Computed values

Measurements on unstrained ZnSe0.5Te0.5 (alloy, F-43m) find a band gap of 2.12 eV. Calculations on Zn2SeTe (R3m) (+2% uniaxial strain along [0001]) with PBE0@PBE yield a calculated smallest direct gap of 2.012 eV.
Calculations on ordered In₀.₄Al₀.₆P (#44) (-1% (100) biaxial strain) with PBEsol yield a calculated smallest direct gap of 1.155 eV.